DFT results

As measured, Li2CdGeS4 (Pmn21) has a band gap of 3.1 eV. wurtz-stannite Li₂CdGeS₄ was studied in HSEsol, where its calculated E_gap equals 3.45 eV.
NaOsMoO6 (space group P3) was studied in r2SCAN+U, where its E(trial's own order) − E(lowest order found, collinear or not) equals 1.8 meV per magnetic atom, its stabilisation energy of non-collinear magnetic order at fixed crystal structure equals 1.7 meV per magnetic atom, its ∠(S_i, S_j) for the closest spins that are neither parallel nor antiparallel equals 120 degrees, its noncollinear stabilization energy relative to the most stable collinear configuration equals 1.4 meV per magnetic atom, its energy gain of noncoplanar order over the lowest coplanar or collinear state equals 0.0 meV per magnetic atom and its ΔE = E(FM) − E(lowest order, noncollinear included) equals 21 meV per magnetic atom.
Experimentally, GeO2 (P3221) has a formation enthalpy of -131.7 kcal/mol, or -1.904 eV/atom (quartz type). Within r2SCAN+rVV10, hexagonal germanium dioxide is found to have a formation enthalpy of -1.80 eV per atom.
Within r2SCAN+rVV10, RbCrH₃ (space group P6₃/mmc, hexagonal) is found to have a largest site-resolved magnetic moment of 2.74 Bohr magnetons, a saturation magnetization of 0.00 T and an energy change from FM to the most stable non-FM ordering of -2 meV per magnetic atom.
FrBaCl₃ (space group I4/mcm, tetragonal) was studied in DD-r2SCANH with spin-orbit coupling, where its calculated E_gap equals 8.09 eV.
RbNaFe₂O₄ (space group Pc, monoclinic) was studied in GGA-PBE, where its volume per atom equals 16.6 Å³/atom.
Lu3FeOs5 (space group R-3m) was studied in DFT-LDA, where its largest site-resolved magnetic moment equals 1.48 Bohr magnetons, its saturation magnetization equals 0.00 T, its modulus of the electron spin polarization P(E_F) equals 0.0 % and its energy change from FM to the most stable non-FM ordering equals -16 meV per magnetic atom.
CsRh₃PbS₂ (space group R3̄m, rhombohedral) was studied in r²SCAN, where its mass density equals 6.36 g/cc, its crystal binding energy relative to isolated atoms equals 4.13 eV per atom and its DOS at the Fermi level equals 0.59 per eV per atom.
As measured, K2Ag2SnSe4 (monoclinic) has a density of 4.845 g/cm³ (single crystal, X-ray density). K₂Ag₂SnSe₄ (space group P2/c, monoclinic) was studied in GGA-PBE, where its mass density equals 4.59 g/cc, its decomposition energy ΔE_d (compound minus competing phases) equals -3 meV per atom and its crystal binding energy relative to isolated atoms equals 2.91 eV per atom.
Within HSE, WMo₂S₄ (space group C2/m, monoclinic) is found to have a calculated E_gap of 0.00 eV.
Within r2SCAN+rVV10, perovskite cesium cadmium fluoride is found to have a volume per atom of 17.6 Å³/atom.
BaBeSi2Te6 (space group I4/mcm) was studied in r2SCAN+rVV10, where its formation enthalpy equals -0.55 eV per atom.
NaInSn₂ (space group P2₁2₁2₁, orthorhombic) was studied in r²SCAN, where its mass density equals 5.19 g/cc, its decomposition energy ΔE_d (compound minus competing phases) equals 3 meV per atom and its crystal binding energy relative to isolated atoms equals 2.70 eV per atom.
Cs5CuAs2 (space group R-3m) was studied in r²SCAN, where its ion-clamped dielectric constant (r²SCAN) equals 6.59.
Cr₂TaO₆ (space group C2/m, monoclinic) was studied in r2SCAN+U+rVV10, where its volume per atom equals 10.3 Å³/atom.
Within r²SCAN, Ba₂Sr₂Hg₃O₇ (space group R3̄m, rhombohedral) is found to have a magnetic moment per atom of 0.00 μB per atom.